First-principles data

CaAl2Ge2 (P-3m1) | r²SCAN | min. optical phonon freq. at Γ (imag. as negative) 91.82 cm⁻¹
Pd5GeSi4 (P4/mmm) | r²SCAN (remark: doubtful) | electronic density of states near the Fermi level (within about 0.2 eV) 0.331 states/eV per atom
SeOF2 (Pca21), at 8 GPa | rVV10 | min. optical phonon freq. at Γ (imag. as negative) 26.56 cm⁻¹
LaRuIrP2 (I-4m2) | PET-OMAD-S (machine-learned potential) | E_f -1.04 eV atom⁻¹
Ti2Te (I4/mmm) | r²SCAN | phonon-limited basal-plane resistivity at 300 K 23.08 μΩ-cm | phonon resistivity ρph parallel to c at T = 300 K 17.84 μΩ-cm | electron-phonon coupling constant λ 0.342 | electron mean free path λ (300 K) 5.923 nm
FrAlS2 (C2/c) | PBEsol | bulk modulus B0 17 GPa
InSnSb (P63mc), under uniaxial strain of +2.4% in the [0001] direction, other dimensions fixed | mBEEF | electronic density of states near the Fermi level (within about 0.2 eV) 0.417 states/eV per atom
Nb3Cu (Cmmm) | PBEsol | electronic density of states near the Fermi level (within about 0.2 eV) 0.782 states/eV per atom | mean magnitude of the group velocity on the Fermi surface 4.346 10⁵ m/s | Voigt–Reuss–Hill shear modulus 48.27 GPa | VRH Young's modulus 132.7 GPa | polycrystalline Poisson's ratio ν (Hill average) 0.374 | polycrystalline P-wave velocity 5.208 km s⁻¹